Computed values

## amorphous 2:2:1 indium-gallium-zinc oxide, O atom (bonded to 3 In and 1 Zn at 1.98 to 2.31 Å), pristine, quenched model 4
LAK on r2SCAN geometries results
remark: such values missed their lab check; a learned potential made the glass
¹⁷O QCC (C_Q): 1.67 MHz

## amorphous In-Ga-Zn oxide (In:Ga:Zn = 1:1:2), O atom (bonded to 2 In, 1 Ga and 1 Zn; 3.94 Å from the defect) at an O vacancy (charge 0; the missing O was bonded to 1 In, 1 Ga and 2 Zn; nearest metals Zn at 1.6 Å, Zn at 1.7 Å, In at 2.1 Å, Ga at 2.9 Å and Ga at 3.7 Å)
LAK on r2SCAN geometries results
remark: such values missed their lab check; a learned potential made the glass; includes a lasting rearrangement of the glass
¹⁷O QCC (C_Q): 2.01 MHz